Compound; Space group; System; Theory; Remark; Result
V₉Ti₂Re; Cmmm, orthorhombic; +2% biaxial strain in the (010) plane; HSE03; -; calculated bandgap 0.00 eV
La₃CuNi; Cmcm, orthorhombic; -; r²SCAN; doubtful: the cell and its end members may not have kept one structure; mixing enthalpy with respect to I4/mmm La₃Cu₂ and I4/mmm La₃Ni₂ 3.791 meV atom⁻¹
CuAgCdSiS₂Te₂; C2, monoclinic; -; evGW0@r2SCAN; -; calculated bandgap 1.03 eV
MnCoP₄; P2/m, monoclinic; -; PBEsol+SOC; -; calculated bandgap 0.00 eV
CsLiHgF₆; P312, trigonal; -; GGA-PBEsol; -; volume 18.6 Å^3/atom
CaPd₂P₂; P4/mmm, tetragonal; -; r2SCAN-L; -; electronic DOS in a window of about ±0.2 eV centered on the Fermi energy 0.362 states/eV per atom
VSi₅C₆; P3m1, trigonal; -; r²SCAN; -; volume 10.6 Å^3/atom
CoNi₃In₄; Im3̄m, cubic; -; HSE; -; incompressibility 122 GPa
Ta5Cu; Cmmm; -; GGA-PBEsol; -; "electronic DOS in a window of about ±0.2 eV centered on the Fermi energy 1.050 states/eV per atom; GH 60.22 GPa; isotropic Young's modulus in the Voigt–Reuss–Hill (VRH) scheme 164.3 GPa; Drude plasma energy ħω_p averaged over directions 5.238 eV; bulk resistivity × MFP, directional mean 7.878 10⁻¹⁶ Ω m²; Voigt-Reuss-Hill Poisson ratio ν_VRH 0.364"
SrGe₄Se₅; Immm, orthorhombic; -; PET-MAD-S 1.6 (machine-learned potential); -; volume 24.4 Å^3/atom
BaCaZn₂Si₂; P3̄m1, trigonal; -; HSEsol; -; incompressibility 54 GPa
IrPdNi₂Ge₂; P4mm, tetragonal; -; r2SCAN+rVV10; -; electronic DOS in a window of about ±0.2 eV centered on the Fermi energy 0.398 states/eV per atom